DFT results

compound & space group & method & modulus of rigidity (G) [GPa] & Young's modulus [GPa] \\
\hline
Mg$_2$Cs$_3$F$_7$ & I4/mmm & r2SCAN & 23 & 60 \\
Pd$_2$Si & P$\bar{6}$2m & r2SCAN & 54 & 147 \\
PbS$_2$ & P$\bar{3}$m1 & r2SCAN+rVV10 & 15 & 39 \\
V$_2$CaO$_5$ & Pmmn & r2SCAN & 49 & 122 \\
V$_4$SiSe$_4$S$_4$ & F$\bar{4}$3m & r2SCAN & 40 & 97 \\
Ca$_2$BaAs$_2$ & P$\bar{3}$m1 & r2SCAN+rVV10 & 23 & 58 \\
Ga$_3$Fe$_5$ & Cmmm & r2SCAN & 51 & 138 \\
AlNi$_6$Ge & Fm$\bar{3}$m & r2SCAN & 101 & 261 \\
V$_2$Ti & I4/mmm & r2SCAN & 53 & 138 \\
Hf$_4$AlN$_3$ & Pm$\bar{3}$m & r2SCAN & 119 & 296 \\
GaCu$_2$Sr & R$\bar{3}$m & r2SCAN+rVV10 & 30 & 77 \\
MgHgPb2As4 & I-4 & r2SCAN+rVV10 & 20 & 53 \\
SnMgCu$_2$Te$_4$ & I$\bar{4}$2m & PBEsol & 18 & 48 \\
SiTe & Cmc2$_1$ & r2SCAN & 14 & 35 \\
Ru$_3$MnSi$_8$ & P4/mmm & r2SCAN & 121 & 300 \\
In3AlP4 & P-43m & r2SCAN+rVV10 & 37 & 96 \\
stannite-type ZnCu$_2$GeS$_4$ & - & r2SCAN & 37 & 97 \\
Zn$_3$Ta & Pm$\bar{3}$m & r2SCAN & 83 & 210 \\
Co$_5$BaP$_3$ & Cmcm & r2SCAN & 88 & 221 \\
FeNi7 & Fm-3m & r2SCAN & 105 & 271 \\
Sc$_6$O$_5$ & C2/m & r2SCAN & 84 & 216 \\
ordered Cd$_{0.875}$Zn$_{0.125}$Te & F$\bar{4}$3m & r2SCAN+rVV10 & 15 & 39 \\
TiHf$_2$N$_3$ & P6$_3$mc & r2SCAN & 172.4 & 428 \\
IrGa$_2$O$_6$ & P4$_2$/mnm & r2SCAN & 97 & 256 \\